Computed values

SrMo₄W₂S₈ in P1̄, #2 | MACE-MPA-0 (machine-learned potential) | excess enthalpy over a mechanical mixture of R3̄ SrMo₆S₈ and R3̄ SrW₆S₈: -14.98 meV per atom